At the PET-MAD-S 1.6 (machine-learned potential) level, Cu2ZnSiS2Te2 (C2) (-1.5% isotropic strain within the (001) plane) (remark: without LO-TO splitting) shows a top zone-centre optical mode of 457 1/cm.